Calculated properties

DFT (PBEsol) gives Ga2Pt2LuSr [P-3m1, No. 164] a bulk modulus of 84 GPa.
PET-MAD-S 1.6 (machine-learned potential) predicts that AgPdV2S4 [P-3m1, No. 164] has a bulk modulus of 101 GPa.